First-principles data

Calculations on PdNiGe2 in Pmn21 (+4.5% uniaxial strain along [001]) with GGA-PBEsol yield an electronic density of states near the Fermi level (within about 0.2 eV) of 0.310 states/eV per atom, a strain energy Es of 9.004 meV atom⁻¹ and a σ (uniaxial, tension positive) of 4.608 GPa.

Calculations on SnSi2Ge3 in P3m1, No. 156 (uniaxial strain ∥ [1-100]: -1.5%) with r²SCAN yield a theoretical smallest direct gap of 0.176 eV.

With PBE+D3, we obtain for Rb2IBr in P4/mmm, No. 123 a Hill shear modulus of 6.88 GPa, a Hill-averaged Young's modulus of 17.54 GPa, a C11 of 30.33 GPa, a C12 of 4.31 GPa and a C13 of 4.49 GPa.

With GGA-PBE, we obtain for AlN in F-43m a theoretical band gap Eg of 3.25 eV. Experiment gives it a band gap of 5.34 eV (zinc blende, indirect).